MoRe2O9 (space group #65); TPSS (remark: doubtful); average DOS within approximately ±0.4 eV of the Fermi level: 0.304 states/eV per atom
Nb3WS7Se (space group #156), +0.5% biaxial strain in the (0001) plane; optB88-vdW (remark: doubtful); average DOS within approximately ±0.4 eV of the Fermi level: 0.541 states/eV per atom
ullmannite (NiSbS); r²SCAN; average DOS within approximately ±0.4 eV of the Fermi level: 0.409 states/eV per atom
PbSiGe2 (space group #8); PBEsol; average DOS within approximately ±0.4 eV of the Fermi level: 0.171 states/eV per atom
CSi11 (space group #8); PBEsol; average DOS within approximately ±0.4 eV of the Fermi level: 0.092 states/eV per atom
Bi8Se3P (space group #156); PBE+D3(BJ); average DOS within approximately ±0.4 eV of the Fermi level: 0.513 states/eV per atom
Pt6CoHf (space group #123); vdW-DF-cx; average DOS within approximately ±0.4 eV of the Fermi level: 1.051 states/eV per atom; largest local magnetic moment (spin contribution): 2.110 Bohr magnetons
Hf4CN2 (space group #67), at 10 GPa; revTPSS; average DOS within approximately ±0.4 eV of the Fermi level: 0.458 states/eV per atom
ReWS2Se2 (space group #6), +4.5% biaxial strain in the (001) plane; LDA (remark: doubtful: the average over energy may be far from the value at the Fermi level itself, and can even change the other way); average DOS within approximately ±0.4 eV of the Fermi level: 0.432 states/eV per atom
Rh3La (space group #166), at 3 GPa; PBE; average DOS within approximately ±0.4 eV of the Fermi level: 0.917 states/eV per atom
CrN (space group #139); LDA (remark: doubtful); average DOS within approximately ±0.4 eV of the Fermi level: 0.800 states/eV per atom
MoW2N3 (space group #44), Imm2 order with 50% unlike pairs; r²SCAN; average DOS within approximately ±0.4 eV of the Fermi level: 0.521 states/eV per atom